Simulation summary

With DFT-PBEsol, we obtain for KCuP [P-6m2, No. 187] a square-wire resistivity ρ (w = 8 nm, T = 300 K) of 28.8 μΩ cm. With DFT-PBEsol, we obtain for RhSn [P-62m, No. 189] a square-wire resistivity ρ (w = 8 nm, T = 300 K) of 5.0 μΩ cm.